Computed values

Task: estimate the LDA on r2SCAN+rVV10 geometries result for an O vacancy at the 180° domain wall on (010) in polar orthorhombic (Pca2₁) Hf$_{0.5}$Zr$_{0.5}$O$_2$ (with the tetragonal pattern reversed and the polar layers in register, which is locally Pbca, cations ordered in planes that alternate along c, charge +1, defect at (0.25, 0.75, 0.25) of the non-polar parent's cell, 3-fold O site, one defect per 53 Å² of wall) (remark: not checked against measurements; uncorrected for its images' field, which can attract the wall).
Answer: binding energy to the wall (positive if they attract) 0.004 eV and size of its energy difference between the two domains 0.000 eV

Task: estimate the r2SCAN+rVV10 result for an Sc_Al–O_N complex at the 180° domain wall lying in the (10$\bar{1}$0) plane of wurtzite AlN ({10-10} inversion domain boundary, IDB* structure, charge state q = +1, defect at (0.333, 0.667, 0) and (-0.333, 0.333, 0) in fractions of the nonpolar parent cell, defect coverage one per 185 Å²) (remark: not checked against measurements; uncorrected for its images' field, which can attract the wall).
Answer: binding energy to the wall (positive if they attract) 0.228 eV and size of its energy difference between the two domains 0.000 eV

Task: estimate the HSE06 on r2SCAN+rVV10 geometries result for Sc substituting for Ga paired with an N vacancy at the 180° domain wall on (10$\bar{1}$0) in wurtzite GaN ({10-10} inversion domain boundary, IDB* structure, charge state q = +1, defect at (0.333, 0.667, 0) and (-0.333, 0.333, 0) in fractions of the nonpolar parent cell, defect coverage one per 99 Å²) (remark: not checked against measurements; uncorrected for its images' field, which can attract the wall).
Answer: binding energy to the wall (positive if they attract) 0.393 eV and size of its energy difference between the two domains 0.000 eV

Q: What does r2SCAN on r2SCAN+rVV10 geometries give for a vacancy of Ga paired with O in place of N at the 180° domain wall on (10-10) in wurtzite GaN (the zigzag inversion boundary IDB*, charge -2, defect at (0.333, 0.667, 0) and (-0.333, 0.333, 0) of the non-polar parent's cell, one defect per 99 Å² of wall) (remark: not checked against measurements; uncorrected for its images' field, which can attract the wall)?
A: The binding energy to the wall (positive if they attract) is 0.665 eV and the size of its energy difference between the two domains is 0.000 eV.

Task: estimate the HSE06 on r2SCAN+rVV10 geometries result for Y in place of Hf at the 180° domain wall on (010) in polar orthorhombic (Pca21) HfO2 (with the tetragonal pattern kept and the polar layers in register, charge -1, defect at (0, 0, 0) of the non-polar parent's cell, one defect per 53 Å² of wall) (remark: not checked against measurements; uncorrected for its images' field, which can attract the wall).
Answer: binding energy to the wall (positive if they attract) 0.022 eV and size of its energy difference between the two domains 0.001 eV

Q: What does HSE06 on r2SCAN+rVV10 geometries give for In-for-Al substitution at the (10$\bar{1}$0) 180° domain wall of wurtzite-structure AlN (IDB* zigzag inversion boundary, net charge 0 on the defect, defect density on the wall 1 per 185 Å²) (remark: not checked against measurements)?
A: The binding energy to the wall (positive if they attract) is 0.009 eV and the size of its energy difference between the two domains is 0.000 eV.

Task: estimate the PBEsol on r2SCAN+rVV10 geometries result for Sr-for-Al substitution at the (10$\bar{1}$0) 180° domain wall of wurtzite-structure AlN (IDB* zigzag inversion boundary, net charge -1 on the defect, defect density on the wall 1 per 93 Å²) (remark: not checked against measurements; a deeper place may be missing; uncorrected for its images' field, which can attract the wall).
Answer: binding energy to the wall (positive if they attract) 0.082 eV

Q: What does LDA on r2SCAN+rVV10 geometries give for Ti dopant on the Hf site at the 180° (010) domain wall in orthorhombic Pca2_1 HfO$_2$ (tetragonal mode preserved across the wall, polar layers in registry, charge state 0, defect at (0, 0, 0) in the nonpolar parent cell, one defect per 53 Å² of wall) (remark: not checked against measurements)?
A: The binding energy to the wall (positive if they attract) is 0.185 eV and the size of its energy difference between the two domains is 0.001 eV.

Q: What does r2SCAN+rVV10 give for a vacancy of O at the 180° domain wall on (010) in polar orthorhombic (Pca21) HfO2 (with the tetragonal pattern kept and the polar layers in register, charge +2, defect at (0.25, 0.25, 0.25) of the non-polar parent's cell, 4-fold O site, one defect per 53 Å² of wall) (remark: not checked against measurements; the wall slides freely from some places; uncorrected for its images' field, which can attract the wall)?
A: The binding energy to the wall (positive if they attract) is 0.793 eV.

Q: What does r2SCAN+rVV10 give for Ta dopant on the Hf site at the 180° (100) domain wall in orthorhombic Pca2_1 Hf$_{0.5}$Zr$_{0.5}$O$_2$ (with the tetragonal pattern reversed and the polar layers in register, cations ordered in planes that alternate along c, charge +1, defect at (0, 0, 0) of the non-polar parent's cell, one defect per 51 Å² of wall) (remark: not checked against measurements; uncorrected for its images' field, which can attract the wall)?
A: The binding energy to the wall (positive if they attract) is 0.078 eV and the size of its energy difference between the two domains is 0.003 eV.

Q: What does PBEsol on r2SCAN+rVV10 geometries give for Ba-for-Al substitution at the (10$\bar{1}$0) 180° domain wall of wurtzite-structure AlN (IDB* zigzag inversion boundary, net charge -1 on the defect, defect density on the wall 1 per 93 Å²) (remark: not checked against measurements; a deeper place may be missing; uncorrected for its images' field, which can attract the wall)?
A: The binding energy to the wall (positive if they attract) is 0.094 eV.

Task: estimate the r2SCAN+rVV10 result for Al dopant on the Hf site at the 180° (010) domain wall in orthorhombic Pca2_1 Hf$_{0.5}$Zr$_{0.5}$O$_2$ (no reversal of the tetragonal pattern, no shift between polar layers, [001]-ordered alternating cation planes, defect charge -1 e, site (0, 0, 0) in the nonpolar parent cell, areal defect density on the wall 1/(53 Å²)) (remark: not checked against measurements; the wall slides freely from some places; the wall is held partway through a step, so it depends on the defects' spacing; uncorrected for its images' field, which can attract the wall).
Answer: binding energy to the wall (positive if they attract) 0.382 eV

Q: What does PBEsol on r2SCAN+rVV10 geometries give for Ca substituting for Pb at the 180° domain wall on (100) in tetragonal PbTiO$_3$ (a and b constrained to SrTiO$_3$ substrate values, total defect charge q = 0, defect at x, y, z = (0, 0, 0) in the non-polar parent phase cell, one per 65 Å² of wall area) (remark: not checked against measurements)?
A: The binding energy to the wall (positive if they attract) is -0.002 eV and the size of its energy difference between the two domains is 0.001 eV.

Q: What does HSE06 on r2SCAN+rVV10 geometries give for an Sr_Hf + V_O complex at the (010)-plane 180° domain wall in Pca2₁ orthorhombic Hf$_{0.5}$Zr$_{0.5}$O$_2$ (wall retaining the tetragonal pattern and polar-layer alignment, layer-by-layer cation order along [001], q = 0, defect at reduced coordinates (0, 0, 0) and (0.25, -0.25, 0.25) of the nonpolar parent structure, 3-fold oxygen site, 53 Å² of wall per defect) (remark: not checked against measurements; the defect partly reverses its neighbours; the defect changes its form as the wall passes; a layer can be half reversed, so the wall's places are only nominal; the wall slides freely from some places; a lower form on the path isn't counted)?
A: The binding energy to the wall (positive if they attract) is 0.460 eV.

Task: estimate the HSE06 on r2SCAN+rVV10 geometries result for Hf dopant on the Zr site at the 180° (100) domain wall in orthorhombic Pca2_1 ZrO$_2$ (tetragonal mode preserved across the wall, polar layers in registry, charge state 0, defect at (0, 0, 0) in the nonpolar parent cell, one defect per 51 Å² of wall) (remark: not checked against measurements; the fixed cell favours places midway through a step).
Answer: binding energy to the wall (positive if they attract) -0.002 eV

Task: estimate the PBEsol on r2SCAN+rVV10 geometries result for Al in place of Hf at the 180° domain wall on (010) in polar orthorhombic (Pca21) HfO2 (with the tetragonal pattern reversed and the polar layers in register, which is locally Pbca, at +1% biaxial strain across the polar axis, charge -1, defect at (0, 0, 0) of the non-polar parent's cell, one defect per 53 Å² of wall) (remark: not checked against measurements; uncorrected for its images' field, which can attract the wall).
Answer: binding energy to the wall (positive if they attract) 0.001 eV and size of its energy difference between the two domains 0.000 eV

Q: What does HSE06 on r2SCAN+rVV10 geometries give for C-for-N substitution at the (10$\bar{1}$0) 180° domain wall of wurtzite-structure AlN (IDB* (zigzag), biaxial (0001) strain of -2%, defect charge state -1, areal density on the wall 1/(92 Å²)) (remark: not checked against measurements; uncorrected for its images' field, which can attract the wall)?
A: The binding energy to the wall (positive if they attract) is 0.036 eV and the size of its energy difference between the two domains is 0.000 eV.

Task: estimate the PBEsol on r2SCAN+rVV10 geometries result for Ta-for-Al substitution at the (11$\bar{2}$0) 180° domain wall of wurtzite-structure AlN (defect in the +2 charge state, armchair inversion domain wall, 1 defect/107 Å² of wall) (remark: not checked against measurements; uncorrected for its images' field, which can attract the wall).
Answer: binding energy to the wall (positive if they attract) 0.039 eV and size of its energy difference between the two domains 0.000 eV

Task: estimate the PBEsol on r2SCAN+rVV10 geometries result for an La_Hf + V_O complex at the (100)-plane 180° domain wall in Pca2₁ orthorhombic Hf$_{0.5}$Zr$_{0.5}$O$_2$ (tetragonal pattern flipped across the wall, polar layers lined up, alternating cation planes stacked along c, complex in the +1 charge state occupying (0, 0, 0) and (0.25, -0.25, -0.25) of the nonpolar parent structure, 3-coordinated oxygen site, one complex every 51 Å² of wall) (remark: not checked against measurements; the defect partly reverses its neighbours; the defect changes its form as the wall passes; a layer can be half reversed, so the wall's places are only nominal; the wall doesn't stay at some places; the wall slides freely from some places; uncorrected for its images' field, which can attract the wall).
Answer: binding energy to the wall (positive if they attract) 0.798 eV

Task: estimate the PBEsol on r2SCAN+rVV10 geometries result for Fe-for-Al substitution at the (11$\bar{2}$0) 180° domain wall of wurtzite-structure AlN (defect in the 0 charge state, armchair inversion domain wall, 1 defect/107 Å² of wall) (remark: not checked against measurements).
Answer: binding energy to the wall (positive if they attract) 0.013 eV and size of its energy difference between the two domains 0.000 eV

Q: What does PBEsol on r2SCAN+rVV10 geometries give for Sr dopant on the Zr site at the 180° (010) domain wall in orthorhombic Pca2_1 ZrO$_2$ (tetragonal mode preserved across the wall, polar layers in registry, charge state -2, defect at (0, 0, 0) in the nonpolar parent cell, one defect per 54 Å² of wall) (remark: not checked against measurements; the periodic cell distorts the wall's potential step; the wall slides freely from some places; uncorrected for its images' field, which can attract the wall)?
A: The binding energy to the wall (positive if they attract) is 0.206 eV.

Task: estimate the r2SCAN+rVV10 result for a vacancy of O at the 180° domain wall on (11-20) in R3c LiNbO3 (Y wall, defect charge +2 e, site (0.25, 0.625, 0.875) of the paraelectric rhombohedral parent cell, A$_{wall}$ = 82 Å² per defect) (remark: not checked against measurements; uncorrected for its images' field, which can attract the wall).
Answer: binding energy to the wall (positive if they attract) 0.072 eV and size of its energy difference between the two domains 0.020 eV

Q: What does r2SCAN+rVV10 give for Si in place of Hf at the 180° domain wall on (110) in polar orthorhombic (Pca21) Hf0.5Zr0.5O2 (with the tetragonal pattern reversed and the polar layers in register, cations ordered in planes that alternate along c, charge 0, defect at (0.5, 0.5, 0) of the non-polar parent's cell, one defect per 74 Å² of wall) (remark: not checked against measurements)?
A: The binding energy to the wall (positive if they attract) is 0.333 eV and the size of its energy difference between the two domains is 0.000 eV.

Task: estimate the r2SCAN on r2SCAN+rVV10 geometries result for Si-for-Al substitution at the (21$\bar{3}$0) 180° domain wall of wurtzite-structure AlN (IDB* inversion domain boundary, kinks every 2½ unit cells, wall step by motion of these kinks, defect charge +1, 1 defect per 82 Å² of wall) (remark: not checked against measurements; uncorrected for its images' field, which can attract the wall).
Answer: binding energy to the wall (positive if they attract) 0.093 eV and size of its energy difference between the two domains 0.000 eV